First-principles data

When Cd2Hg3STe4 (space group No. 8) (uniaxially strained by -2.4% along [010], zero transverse strain) is calculated with r2SCAN meta-GGA (remark: without LO-TO splitting), the maximum zone-center phonon frequency (no LO-TO splitting) is 262 cm^-1. We ran DFT-LDA on V4SnTe8 (space group F-43m) and found that its density of states within about 0.4 eV of the Fermi energy is 0.647 states/eV per atom, its spin polarization around the Fermi energy is -8.86 % and its maximum local spin moment is 1.009 μB. We ran BEEF-vdW on CaFeC (calcium iron carbide) (space group No. 129) and found that its calculated E_gap is 0.00 eV. When A15 AlV3 is calculated with HSE12s, the density of states within about 0.2 eV of the Fermi energy is 0.658 states/eV per atom, the spin polarization around the Fermi energy is -40.24 % and the maximum local spin moment is 0.654 μB. When InGa2P3 (indium gallium phosphide) (space group No. 36) is calculated with r2SCAN meta-GGA, the calculated E_gap is 1.55 eV. We ran DFT (PBEsol) on Co2Si3Ge (space group Pn-3m) and found that its mean atomic volume is 12.9 Å³ per atom. We ran HSE06+D3 on P2SSe2 (space group No. 166) and found that its density ρ is 4.290 g/cm3, its average nearest-neighbor distance is 2.486 Å, its unit cell dimension a is 3.524 Å, its lattice constant c is 27.20 Å and its mean distance between the phosphorus site and the 6 closest atoms is 2.506 Å. When Y2AuO2 (yttrium gold oxide) (space group No. 139) is calculated with r²SCAN+rVV10, the density of states within about 0.2 eV of the Fermi energy is 0.173 states/eV per atom.